{"compound": "trigonal CsVSbI₆", "space_group": "P312", "method": "r²SCAN+U+rVV10", "ΘCW [K]": -2.8}
{"compound": "LaRhIr2Al4", "space_group": "R-3m", "method": "r²SCAN", "interband part of Im ε(ω) at a photon energy of 3 eV": 10, "interband part of Im ε(ω) at a photon energy of 5 eV": 5.9}
{"compound": "BaSm2CoO5", "space_group": "Immm", "method": "r²SCAN+U", "C11 [GPa]": 266, "C12 [GPa]": 59.6, "C13 [GPa]": 104, "C22 [GPa]": 256, "C23 [GPa]": 70.2, "C33 [GPa]": 236}
{"compound": "tetragonal Cs₂TcICl₅", "space_group": "I4mm", "method": "r²SCAN+rVV10", "modulus of the technetium nuclear quadrupole coupling e²Qq/h [MHz]": 3.12, "Tc NQR frequency ν_NQR (highest line) [MHz]": 0.520, "main component Vzz of the EFG tensor at I [×10²¹ V/m²]": 50.9, "(Vxx − Vyy)/Vzz at the I site": 0.00, "modulus of the iodine nuclear quadrupole coupling e²Qq/h [MHz]": 847, "I NQR frequency ν_NQR (highest line) [MHz]": 254}
{"compound": "tetragonal MgZr₂Rh₅B₂", "space_group": "P4/mbm", "method": "r²SCAN", "maximum ρλ over the transport axes [×10⁻¹⁶ Ω m²]": 213}
{"compound": "tetragonal Ba₂YCu₂InO₇", "space_group": "P4/mmm", "method": "r²SCAN", "calculated direct gap Eg^dir [eV]": 1.18}
{"compound": "trigonal SrMnSnBr₆", "space_group": "P3̄1c", "method": "r²SCAN+U+rVV10", "first-neighbor distance r(Mn–Br) [Å]": 2.70, "first-neighbor distance r(Sn–Br) [Å]": 2.98, "first-neighbor distance r(Sr–Br) [Å]": 3.02}
{"compound": "LaNiRuB2", "space_group": "I-4m2", "method": "r²SCAN", "Ru 4d electron count per atom (filled states)": 7.2, "normalized first moment of the occupied Ru 4d projected density of states about EF [eV]": -3.34, "B 2p electron count per atom (filled states)": 2.4, "normalized first moment of the occupied B 2p projected density of states about EF [eV]": -3.36}